In experiments on Cu2ZnSnS4 (I-4), the density is 4.404 g/cm³ (single crystal). r²SCAN predicts that Cu2ZnSnS4 (copper zinc tin sulfide) (space group Pmn21, no. 31) has a unit-cell edge length a of 7.609 Å, a lattice parameter b of 6.614 Å, a c of 6.304 Å, a density ρ of 4.600 g cm⁻³, a mean nearest-neighbour (NN) spacing of 2.316 Å and an average distance from S to its 4 nearest neighbors of 2.346 Å.